{"formula": "AsS2", "sg": "No. 5", "xc": "r2SCAN+rVV10", "elastic constant (C44) [GPa]": 4.0, "elastic constant (C55) [GPa]": 4.9, "elastic constant (C66) [GPa]": 20.2, "elastic constant (C15) [GPa]": 0.8, "elastic constant (C25) [GPa]": -0.4, "elastic constant (C35) [GPa]": -0.9}